Formula; Space group; Case; Theory; Remark; Resistivity ρ at 300 K [μΩ cm]; experiment
Au; Fm-3m; -3% uniaxial strain along [001]; PBEsol; doubtful: the k-mesh, or the interpolation on it, may be too coarse; 2.4; unstrained Au (fcc, Fm-3m): resistivity 2.35 μΩ cm (293 K)
orthorhombic NiSbSe; Pmn21, no. 31; -; PBEsol; -; 22.4; -
tetragonal Ga2Ti5W; I4/mmm, no. 139; -; PBEsol; -; 69.9; -
tetragonal AgPt5Ta2; P4/mmm, no. 123; -; PBEsol; -; 17.3; -